DFT results

tetragonal CuIn$_{3}$ (space group #123); PBE; formation energy from the elements: 0.07 eV per atom